Computed values

When a (110) slab of Sr₂Ca (space group I4/mmm) (11.6 Å thick film) is calculated with DFT (r2SCAN), the computed bandgap energy is 0.00 eV.
When YSc₃CNS₂ (space group C2/m) is calculated with HISS, the computed bandgap energy is 0.00 eV.
When a (100) slab of Sr₂BeP₂ (space group Cmc2₁) (5.9 Å thick film) is calculated with HSEsol+SOC, the E_vac − E_CBM is 2.66 eV.
We ran DFT-LDA on ZrSn₂PtSe₈ (space group C2) (remark: doubtful) and found that its electron effective mass m* is 0.68 mₑ.